We ran r2SCAN on the (101) surface of Sc-Ru-Sn compound Sc3Ru2Sn [P4/mmm, No. 123] (outermost layer Ru, subsurface Sc) and found that its surface formation energy is 1.80 J/m2.

When the (10-110) surface of tantalum selenide TaSe2 [R-3m, No. 166] (outermost layer a half-occupied layer of Se, subsurface Ta) is calculated with r2SCAN+rVV10, the surface formation energy is 0.35 J/m2.